{"compound": "initially unpassivated molybdenum (211) surface with sulfur adsorbed to an areal density of 12.4 atoms/nm²", "system": "0.97 nm² surface cell", "method": "RPBE//r2SCAN+rVV10", "remark": "a rebuilt layer, which a real surface needn't reach; r2SCAN+rVV10 missed its lab check on level shifts; r2SCAN+rVV10's magnetism here may be an artefact", "E_vac − E_F [eV]": 4.95, "ΔΦ relative to the unmodified surface [eV]": 1.02}
{"compound": "hexagonal rhenium (Re)", "space_group": "P6_3/mmc, No. 194", "system": "unsupported nanowire of diameter 0.46 nm with its axis along [0001], made, 5 atoms per unit cell", "method": "RPBE on rescaled r2SCAN geometries", "remark": "this method missed its lab check on elements' work functions; the relaxation wasn't fully converged", "electron work function [eV]": 4.05}
{"compound": "cubic tantalum nitride (TaN)", "space_group": "Fm-3m, No. 225", "system": "unsupported nanowire of diameter 0.61 nm with its axis along [100], made, 12 atoms/cell, cell formula Ta6N6", "method": "PBEsol on rescaled r2SCAN geometries", "remark": "this method missed its lab check on elements' work functions; partly reconstructed from the ideal cut", "electron work function [eV]": 3.41}
{"compound": "cubic AlSc", "space_group": "Pm-3m, No. 221", "system": "freestanding (111) thin film (t = 0.49 nm), 5-layer slab, Al-terminated on both sides", "method": "r²SCAN", "remark": "this method missed its lab check on elements' work functions; partly reconstructed from the ideal cut; magnetic here, unlike the bulk, perhaps spuriously", "electron work function [eV]": 3.26}
{"compound": "C2H4* on Rh(100)", "system": "surface cell area 1.16 nm²", "method": "rev-vdW-DF2", "work function at an adsorbate density of 0.9 nm⁻² [eV]": 5.03, "average Bader charge per adsorbate at a coverage of 0.9 nm⁻² [e]": -0.09, "work function at an adsorbate density of 1.7 nm⁻² [eV]": 4.78, "average Bader charge per adsorbate at a coverage of 1.7 nm⁻² [e]": -0.11, "work function at an adsorbate density of 2.6 nm⁻² [eV]": 4.58, "average Bader charge per adsorbate at a coverage of 2.6 nm⁻² [e]": -0.13}
{"compound": "initially unpassivated niobium (110) surface with fluorine adsorbed to an areal density of 3.3 atoms/nm²", "system": "0.92 nm² surface cell", "method": "RPBE//r2SCAN+rVV10", "remark": "r2SCAN+rVV10 missed its lab check on level shifts", "E_vac − E_F [eV]": 4.20, "ΔΦ relative to the unmodified surface [eV]": -0.19}
{"compound": "an adlayer of AlF on Ir(100)", "system": "1.19 nm² cell", "method": "rev-vdW-DF2", "remark": "lies above a mixture of thinner and denser layers in rev-vdW-DF2", "work function at an adsorbate density of 5.0 nm⁻² [eV]": 6.01, "average Bader charge per adsorbate at a coverage of 5.0 nm⁻² [e]": 1.31}